DFT-r2SCAN run on CsNOTi (space group Pca21) finished: number of 5p electrons per cesium atom in filled states = 5.9, occupied Cs 5p band centre relative to the VBM = -7.74 eV, number of 3d electrons per titanium atom in filled states = 2.2, occupied Ti 3d band centre relative to the VBM = -2.20 eV, number of 2p electrons per oxygen atom in filled states = 5.0, occupied O 2p band centre relative to the VBM = -1.86 eV